- Pd(111) surface under −0.3% strain at 180 °C: RPBE harmonic vibrations M–CO stretching frequency of atop CO 446 cm⁻¹
- Pt/Rh/Pt(111) near-surface alloy strained by −1.3% and held at 150 °C: RPBE harmonic vibrations M–CO stretching frequency of atop CO 480 cm⁻¹